Computed values

Σ11 (113)[1-10] symmetric tilt grain boundary in fcc Cu, pulled along its normal at 0 K with the lateral lattice held, 22-site bicrystal 2.5 Å across at its narrowest with boundaries 12 Å apart, 450 eV cutoff, strain counted from the clean bicrystal's length; r2SCAN; distance between the Cu-Cu neighbours that the load stretches most (at the highest stress) 2.96 Å; radius of the largest void, to the nearest nucleus (at the highest stress) 2.0 Å; largest lateral slip between neighbouring atoms (at the highest stress) 0.1 Å